First-principles data

HSE12s predicts that InSnSe3 (space group P-31m) has a calculated lowest direct band-gap energy E_dir of 1.354 eV.

DD-r²SCANH predicts that RbLiBr2 (space group Immm) has a calculated lowest direct band-gap energy E_dir of 7.308 eV.

B3LYP gives Rb2SiH6 (space group Fm-3m) a calculated lowest direct band-gap energy E_dir of 4.208 eV.

HSE06 predicts that PbTi4O9 (space group C2) has a calculated lowest direct band-gap energy E_dir of 4.319 eV.